First-principles data

| Compound | Symmetry | Case | Method | Remark | Result |
|---|---|---|---|---|---|
| (-111) facet of monoclinic HfO$_{2}$ hydroxylated to 2.3 terminal and 2.3 bridging OH sites per nm² | - | band of the rock of CH2 bonded to two C (mixed with the rock of CH3 bonded to C; one mode per cell) at the reacting site after the step O-H* + Ru(EtCp)(dmpd) → O-Ru(EtCp)* + Hdmpd (dmpd = 2,4-dimethylpentadienyl), 1.3 nm² surface cell | PBEsol | not checked against measurements; the product may have lower forms | surface-normal component of the infrared intensity per cell 1.8 km/mol |
| amorphous In-Ga oxide (In:Ga = 2:1) | - | O atom (bonded to 3 In and 1 Ga; 2.57 Å from the defect) at an O vacancy with one H 2.8 Å away (charge -1; as H on metal; the missing O was bonded to 2 In and 2 Ga; the metals nearest to the vacant site are In at 1.8 Å, Ga at 1.9 Å, In at 2.2 Å, Ga at 2.5 Å and Ga at 3.6 Å) | HSE06 on r2SCAN geometries | such values missed their lab check; a learned potential made the glass; metals trap two of the electrons, and in HSE06 such forms are almost never as stable as charge +1; includes a lasting rearrangement of the glass | ¹⁷O QCC (C_Q) -3.19 MHz |
| the reaction SiH3N(CH3)2* → SiH2N(CH3)2* + H* on Si-terminated C54-TiSi2(111) precovered with 13.2 F per nm² | - | 1.36 nm² cell | rev-vdW-DF2 | this method missed its lab check on clean surfaces' barriers; the layer has a lower arrangement that the search missed; the barrier may be too high, as the path starts above the reactants' lowest state; the surface itself rearranges; counts from the reactant's rearranged layer; the top may be too high, as its layer is in a higher form than the reactant's; the search may have missed a lower arrangement of the layer; may include a further rebuilding of the surface; the layer is metastable; the clean surface's value is doubtful | ΔE$_{a}$,app (covered − clean), with gas-phase reference states 0.64 eV |
| ordered AlSb$_{0.5}$As$_{0.5}$ | P-4m2, #115 | As-site N, ordered alloy, chemical potentials referenced to the elemental phases | r2SCAN+rVV10 with HSE06 band edges | not checked against measurements | ΔH$_{f}$ (E$_{F}$ = E$_{VBM}$ + E$_{g}$/2) 0.57 eV; most stable charge state with the Fermi level at midgap 0.00 e |
| amorphous In-Ga oxide (In:Ga = 3:1) | - | In atom (bonded to 6 O at 2.10 to 2.36 Å) (the highest in coupling of 3 such), defect-free, quenched sample 8 | r2SCAN | such values missed their lab check, which had only other elements; a learned potential made the glass; the sign means little, as η is near 1 | ¹¹⁵In quadrupole coupling C_Q (eQV_zz/h) 144 MHz; asymmetry parameter η of the electric field gradient tensor 0.98 |
| Ti(OiPr)4 adsorbed on bare rutile TiO2(110) | - | coverage 0.65 per nm², reacted: split into TiC9H21O3 (on O and Ti) and C3H7O (on Ti), 1 Ti-O bond opened | ωB97M-V//r2SCAN+rVV10 | not checked against measurements; depends on the slab's thickness; other products may be lower | adsorption energy of the reacted state relative to the gas-phase molecule (negative if exothermic) -3.50 eV |
| B-Ta$_{2}$O$_{5}$ | - | Ta-site Hf | DD-RSH-CAM | spin-orbit coupling matters here, and is left out; less sure for a partly filled d or f shell; a charge may not be stable; this method missed its lab check | E(1+/0) - E$_{VBM}$ 1.46 eV; donor ionization energy (1+/0) 4.19 eV |
| a-In–Ga–Zn–O with cation ratio In:Ga:Zn = 3:2:1 | - | Ga atom (bonded to 4 O at 1.83 to 1.87 Å), melt-quench model no. 6, without defects | r2SCAN | such values missed their lab check; a learned potential made the glass | ⁷¹Ga QCC (C_Q) -12.5 MHz; asymmetry parameter η of the electric field gradient tensor 0.48 |